Simulation summary

## Hf3Ni2Rh2As4 (Pm)
r2SCAN results
Drude plasma energy ħΩ_p: 2.14 eV
√⟨v_F²⟩: 2.31 ×10⁵ m/s
electrical resistivity times electron MFP: 26.4 ×10⁻¹⁶ Ω m²
minimum plasma frequency: 1.28 eV
Drude plasma energy (maximum over directions): 2.74 eV
electrical resistivity times electron mean free path (ρ·λ) for transport along the best axis: 16.4 ×10⁻¹⁶ Ω m²

## Sc3PtC (Pm-3m)
r2SCAN results
Drude plasma energy ħΩ_p: 2.71 eV
√⟨v_F²⟩: 2.39 ×10⁵ m/s
electrical resistivity times electron MFP: 19.4 ×10⁻¹⁶ Ω m²

## YZr11 (P6/mmm)
r2SCAN results
Drude plasma energy ħΩ_p: 2.64 eV
√⟨v_F²⟩: 2.54 ×10⁵ m/s
electrical resistivity times electron MFP: 19.8 ×10⁻¹⁶ Ω m²
minimum plasma frequency: 2.58 eV
Drude plasma energy (maximum over directions): 2.67 eV
electrical resistivity times electron mean free path (ρ·λ) for transport along the best axis: 19.2 ×10⁻¹⁶ Ω m²

## Mg3Rh2Ag (P4/mmm)
r2SCAN results
Drude plasma energy ħΩ_p: 5.20 eV
√⟨v_F²⟩: 7.34 ×10⁵ m/s
electrical resistivity times electron MFP: 14.1 ×10⁻¹⁶ Ω m²
minimum plasma frequency: 5.17 eV
Drude plasma energy (maximum over directions): 5.27 eV
electrical resistivity times electron mean free path (ρ·λ) for transport along the best axis: 13.5 ×10⁻¹⁶ Ω m²

## Zr3PdAl3Ge2 (P-62m)
r2SCAN results
Drude plasma energy ħΩ_p: 2.60 eV
√⟨v_F²⟩: 2.92 ×10⁵ m/s
electrical resistivity times electron MFP: 25.0 ×10⁻¹⁶ Ω m²
minimum plasma frequency: 2.14 eV
Drude plasma energy (maximum over directions): 2.80 eV
electrical resistivity times electron mean free path (ρ·λ) for transport along the best axis: 23.2 ×10⁻¹⁶ Ω m²

## PaTcPO (P4/nmm)
r2SCAN results
Drude plasma energy ħΩ_p: 2.09 eV
√⟨v_F²⟩: 2.58 ×10⁵ m/s
electrical resistivity times electron MFP: 31.6 ×10⁻¹⁶ Ω m²
minimum plasma frequency: 0.91 eV
Drude plasma energy (maximum over directions): 2.47 eV
electrical resistivity times electron mean free path (ρ·λ) for transport along the best axis: 22.7 ×10⁻¹⁶ Ω m²

## Ti2NbIr (P42/mmc)
r2SCAN results
Drude plasma energy ħΩ_p: 4.01 eV
√⟨v_F²⟩: 3.74 ×10⁵ m/s
electrical resistivity times electron MFP: 12.0 ×10⁻¹⁶ Ω m²
minimum plasma frequency: 3.61 eV
Drude plasma energy (maximum over directions): 4.20 eV
electrical resistivity times electron mean free path (ρ·λ) for transport along the best axis: 11.1 ×10⁻¹⁶ Ω m²

## BaSrGa (I4mm)
r2SCAN+rVV10 results
Drude plasma energy ħΩ_p: 3.29 eV
√⟨v_F²⟩: 5.00 ×10⁵ m/s
electrical resistivity times electron MFP: 24.6 ×10⁻¹⁶ Ω m²
minimum plasma frequency: 2.44 eV
Drude plasma energy (maximum over directions): 3.64 eV
electrical resistivity times electron mean free path (ρ·λ) for transport along the best axis: 20.2 ×10⁻¹⁶ Ω m²